{"compound": "AuCs2P", "space_group": "Cmcm", "method": "PBE", "volume [Å³ per atom]": 36.6}
{"compound": "RhPtAg2Cd4", "space_group": "P4/mmm", "method": "r²SCAN+rVV10", "bulk modulus [GPa]": 128}
{"compound": "Bi3LuO6", "space_group": "R3", "method": "HSE06", "theoretical least direct gap [eV]": 3.36}
{"compound": "V2BeO6", "space_group": "C2/c", "method": "r2SCAN", "density [g/cm³]": 2.68, "energy above competing phases [meV/atom]": -7, "cohesive energy [eV/atom]": 5.92}
{"compound": "CdCuCsS2", "space_group": "I-4m2", "method": "r2SCAN", "net moment [μB per atom]": 0.00}
{"compound": "FeBF5", "space_group": "C2/c", "method": "r²SCAN+U", "volume [Å³ per atom]": 13.1}
{"compound": "YRbTe2", "space_group": "R-3m", "method": "HSE06", "theoretical least direct gap [eV]": 3.01, "density [g/cm³]": 4.75, "energy above competing phases [meV/atom]": -119}
{"compound": "RuTeSe", "space_group": "Pmn21", "method": "r2SCAN", "energy of formation [eV per atom]": -0.44}
{"compound": "MnCaO2", "space_group": "Pmmn", "method": "PBEsol", "volume [Å³ per atom]": 11.9}
{"compound": "PdCs2Se4", "space_group": "C2/m", "method": "r²SCAN+rVV10", "volume [Å³ per atom]": 34.1}
{"compound": "AlY2Si2", "space_group": "Immm", "method": "the RPA on formation and cohesion (on PBEsol's orbitals)", "formation energy by the RPA [eV per atom]": -0.77, "cohesive energy by the RPA [eV per atom]": 4.76}
{"compound": "CALGO (CaGdAlO4)", "space_group": "C2/m", "method": "PBE", "density [g/cm³]": 5.84, "cohesive energy [eV/atom]": 6.23}